compound; case; theory; remark; result
Ga on As's site near the interface of Al2O3 on In0.5Ga0.5As(110); 9.1 Å into the In0.5Ga0.5As from interface 2, the lower (110) face of In0.5Ga0.5As against Al2O3, at a site bonded to 2 Ga + 2 In; r²SCAN; "one site in one model; the same calculation in HSE06 missed its lab check"; Et − Ev (0/-1), In₀.₅Ga₀.₅As 0.18 eV
As vacancy near the interface of pseudomorphic In₀.₅Al₀.₅As on In₀.₅Ga₀.₅As(001); 5.1 Å into the In0.5Al0.5As from interface 1, at a site bonded to 2 Al + 2 In; HISS; "one site in one model; one charge is only metastable; the defect moves or rebonds away from this site; not converged with the cell's size; the same calculation in HSE06 missed its lab check"; Et − Ev (-1/-3), In₀.₅Ga₀.₅As 1.38 eV
near-interface Ga_As in the pseudomorphic In₀.₅Ga₀.₅As/InP(001) heterostructure; 9.6 Å into the In0.5Ga0.5As from interface 2, at a site bonded to 2 Ga + 2 In; HSE06; "one site in one model; one charge is only metastable; this method missed its lab check"; "Et − Ev (-1/-2), In₀.₅Ga₀.₅As 0.77 eV; trap level (-1/-2) below EC of In₀.₅Ga₀.₅As -0.25 eV; Et − Ev (-1/-2), InP 1.23 eV; trap level (-1/-2) below EC of InP 0.09 eV"